DFT results

According to HSE06@PBE, the (110) face of zinc-blende SiSn (12.7-Å-thick slab passivated with hydrogen) has a calculated band gap E_g of 1.51 eV.
At the EAM (force field) level, the (110) face of tetrataenite (NiFe) (film thickness 14.0 Å) shows a γ_surf of 1.90 J/m2.
At the DFT-PBE level, the (100) surface of FeB-type TiSi in Pnma (9.7 Å film) (remark: doubtful: it includes the strain energy of another functional's geometry) shows a γ_surf of 2.37 J/m2.
According to PBE+D3(BJ), a sheet of ScSbSe2Te in R3m (3 layers) has an average nearest-neighbour interatomic distance of 2.763 Å, a z_max − z_min of the atomic positions of 25.99 Å and an average interlayer spacing of 9.601 Å.
According to PBE+D3(BJ), the (001) face of BaCO3 in Pnma (film thickness 17.7 Å) has a calculated band gap E_g of 3.47 eV.
According to PBE+D3(BJ), W2Se3S in Cm has an average interlayer spacing of 6.332 Å.
At the DFT-PBEsol level, the (11-20) face of SrZrBi2 in R-3m (film thickness 6.5 Å) shows a work function φ of 3.61 eV.
At the DFT-PBEsol level, a neutral oxygen interstitial defect (O_{i}) in SnSi3C2Ge2 in R3m (32-atom supercell) shows an electronic density of states near the Fermi level (within about 0.4 eV) of 0.111 states/eV per atom.
At the DFT-PBEsol level, a substitutional germanium impurity at the phosphorus site (GeP) in InGaP2 in R-3m (1 out of 14) (remark: doubtful: it includes the strain energy of another functional's geometry) shows an energy of substitution of 0.29 eV.
According to DFT (LDA), orthorhombic tridymite (SiO2) in C2221 has a ΔE_f of -2.99 eV per atom. In the lab, SiO2 (alpha quartz, P3121) shows a formation enthalpy of -910.94 kJ/mol.
At the DFT-PBEsol level, TiNbSi4 in Amm2 shows an electronic density of states near the Fermi level (within about 0.2 eV) of 0.417 states/eV per atom.
At the DFT-r2SCAN level, a substitutional silicon impurity at the aluminum site (SiAl) (site 1 of 2) in C14 ZrAl2 (1 out of 24) shows an electronic density of states near the Fermi level (within about 0.4 eV) of 0.330 states/eV per atom.
At the SCAN level, a sheet of WSSe in R3m (2 layers) (remark: doubtful) shows an ionization energy of 5.86 eV.
At the DFT-HSE06 level, an ultrathin sheet of AlCl3 in C2/m (3-layer-thick film) shows an ionization energy of 8.78 eV.
According to SCAN, a neutral lanthanum antisite on the barium site (LaBa) in Ba2LaTaO6 in C2/m (relative to the pure elements, supercell of 30 atoms) (remark: doubtful: it includes the strain energy of another functional's geometry) has a formation energy E_f of 0.68 eV.
At the HSE06@PBE level, the (100) face of In2AlSb3 in I-4m2 (film thickness 6.9 Å) shows a calculated band gap E_g of 0.66 eV.
According to DFT-PBE, the (001) surface of Mo2Fe in Fmmm (6.4 Å film) has a work function φ of 4.97 eV.
At the PBE+D3(BJ) level, an ultrathin sheet of 4H-PbI2 (2-layer-thick film) shows an ionization energy of 6.25 eV.
At the DFT (LDA) level, the (001) face of orthorhombic PtGe (film thickness 9.2 Å) shows a work function φ of 4.91 eV.
At the r2SCAN+SOC level, ZrSiC2 in P3m1 (remark: doubtful: it includes the strain energy of another functional's geometry) shows a ΔE_f of -0.17 eV per atom.
At the DFT-PBE level, the (100) face of NaAlGe in P4/nmm (film thickness 8.3 Å) shows a work function φ of 3.21 eV.
According to DFT-PBEsol, the (010) surface of FeB4 in Pnnm (5.3 Å film) has an average nearest-neighbour interatomic distance of 1.730 Å, a film thickness measured between the outermost atomic centers of 4.645 Å and a shortest nearest-neighbor distance of 1.619 Å.
According to WC, Pd3Pt3Ga2 in Fmmm has a calculated band gap E_g of 0.00 eV.
At the PBE+D3(BJ) level, the (11-20) surface of MgZnO2 in P3m1 (8.2 Å film) shows a CBM depth below vacuum of 3.65 eV.